Within PBEsol, hexagonal WVTaN₃ [P6̄] is found to have an E_f of -1.0 eV/atom.
Within r2SCAN, a (100)-oriented orthorhombic VTiSi₂ surface [Immm] (film thickness 3.4 Å) is found to have a DOS within ~0.2 eV of E_F of 0.864 states/eV per atom.
In experiments on TiO2 (TiO2 (B), C2/m), the band gap is 3.0 eV (n-type). The (100) face of TiO₂(B) (film thickness 11.7 Å) was studied in PBEsol, where its calculated energy band gap equals 2.8 eV.
tetragonal ZrHfPb₂O₆ [P4/mmm] was studied in PBE, where its volume per atom equals 15 Å3/atom.
In(Si) in orthorhombic Ge₃SiO₈ [Cmmm] (on 1 of 4 sublattice sites) was studied in PBE, where its unit-cell edge length a equals 6.341 Å, its lattice parameter b equals 6.314 Å, its unit cell dimension c equals 5.784 Å, its average bond length at the dopant site (6 nearest neighbors) equals 2.086 Å and its change in average atomic volume equals 3.831 %.
Experiment gives SiO2 (phase not stated) a mean surface energy of 0.2577 J/m² (powder, filler surface in air, sum of dispersion and polar components, gravimetric wetting measurement). Within PET-MAD-S 1.6 (machine-learned potential), the (100) face of stishovite (SiO₂) [P4₂/mnm] (film thickness 8.5 Å) is found to have a specific surface energy of 1.3 J/m^2.
a (100)-oriented orthorhombic ZnMgO₂ surface [Cmmm] (film thickness 11.6 Å) was studied in SevenNet-l3i5 (machine-learned potential), where its specific surface energy equals 2.6 J/m^2.
monoclinic HfGe₂Si₃N₈ [Cm] was studied in PET-OMat-S (machine-learned potential), where its G_H equals 158.5 GPa, its aggregate Young's modulus Y (VRH) equals 383.5 GPa, its ω_max(Γ) of the simulation cell equals 880.8 cm⁻¹, its ν (Hill average) equals 0.210, its longitudinal wave velocity of the polycrystalline aggregate equals 8.342 km s⁻¹ and its speed of sound (shear waves, polycrystal) equals 5.056 km s⁻¹.
a (010)-oriented monoclinic NiPtGeSi surface [P2₁/m] (film thickness 5.3 Å) was studied in PBEsol (remark: doubtful: the cell's symmetry or starting geometry may have kept it from a lower structure), where its DOS within ~0.2 eV of E_F equals 0.569 states/eV per atom.
hexagonal AlLiSr [P6₃/mmc] was studied in SevenNet-l3i5 (machine-learned potential), where its second-order elastic constant C44 equals 11.39 GPa, its ω_max(Γ) of the simulation cell equals 278.9 cm⁻¹, its ν (Hill average) equals 0.263, its longitudinal wave velocity of the polycrystalline aggregate equals 4.077 km s⁻¹, its speed of sound (shear waves, polycrystal) equals 2.312 km s⁻¹ and its Θ_D (elastic) equals 251.1 K.
Within PBEsol, a two-dimensional crystal of GaInSeS is found to have a mean NN distance of 2.466 Å, a thickness between the outermost atoms of 5.186 Å, a unit-cell edge length a of 3.782 Å, a lattice parameter b of 6.542 Å, an average nearest-neighbor distance around S (CN = 3) of 2.443 Å and an average nearest-neighbor distance around Se (CN = 3) of 2.547 Å.
Within PBEsol, rhombohedral WZrC₂ [R3̄m] is found to have a DOS within ~0.4 eV of E_F of 0.295 states/eV per atom.